DFT results

According to r2SCAN+rVV10, tetragonal Be2P4SiSn (space group I-4) has a formation energy of -0.36 eV atom⁻¹. According to vdW-DF2, TiSi2S6 (space group P-31m) has a formation energy of -0.82 eV atom⁻¹. At the DFT-LDA level, orthorhombic CaO2Zn (space group Pnma) (remark: doubtful: it includes the strain energy of another functional's geometry) shows a formation energy of -2.52 eV atom⁻¹. At the PET-OMAD-S (machine-learned potential) level, rhombohedral C4CdN8Sr3 (space group R-3m) shows a formation energy of -0.66 eV atom⁻¹. According to PBEsol+D3(BJ), InGa2AlP4 (space group Pmm2) (remark: doubtful: it includes the strain energy of another functional's geometry) has a formation energy of -0.32 eV atom⁻¹. At the PET-OMat-S (machine-learned potential) level, tetragonal Hg5SSe4 (space group I-4) shows a formation energy of -0.18 eV atom⁻¹. At the DFT (PBEsol) level, cubic NbW3 (space group Pm-3n) shows a formation energy of 0.17 eV atom⁻¹. At the DFT-LDA level, Ru2AgNi (space group P4mm) (remark: doubtful: it includes the strain energy of another functional's geometry) shows a formation energy of 0.26 eV atom⁻¹. At the rMS-RPBEl level, orthorhombic TiW3 (space group Ama2) (remark: doubtful: it includes the strain energy of another functional's geometry) shows a formation energy of 0.06 eV atom⁻¹. At the DFT-LDA level, tetragonal Sc2Zn3Zr (space group P4/mmm) shows a formation energy of -0.36 eV atom⁻¹. According to DFT (r2SCAN), monoclinic As2BaSb2Sr (space group Pm) has a formation energy of -0.91 eV atom⁻¹. According to SCAN+rVV10, tetragonal AuMg4Rh (space group P4/mmm) has a formation energy of -0.55 eV atom⁻¹.